one F atom replacing one O atom in a-InGaZnO4 cooled at a rate of 270 K ps⁻¹, E_F at the conduction band edge, referenced to half the total energies of F2 and O2
functional: DD-PBE0
remark: a learned potential made the glass; not checked against measurements
standard deviation over sites of the formation energy (charge +1): 0.38 eV